Ga<sub>2</sub>In<sub>3</sub>Al<sub>3</sub>N<sub>8</sub> (space group Cm, no. 8) by revPBE+D3(BJ) (remark: doubtful: it includes the strain energy of another functional's geometry) => E<sub>mix</sub> (ref. In<sub>3</sub>GaN<sub>4</sub> and Al<sub>3</sub>GaN<sub>4</sub>, both Pm) 53.41 meV atom⁻¹
GaIn<sub>2</sub>AlN<sub>4</sub> (space group Cm, no. 8) by LDA (remark: doubtful: it includes the strain energy of another functional's geometry) => E<sub>mix</sub> (ref. In<sub>3</sub>GaN<sub>4</sub> and Al<sub>3</sub>GaN<sub>4</sub>, both Pm) 42.90 meV atom⁻¹
Al2InGaN4 (space group Pm) by r2SCAN (remark: doubtful: it includes the strain energy of another functional's geometry) => E<sub>mix</sub> (ref. In<sub>3</sub>GaN<sub>4</sub> and Al<sub>3</sub>GaN<sub>4</sub>, both Pm) 37.13 meV atom⁻¹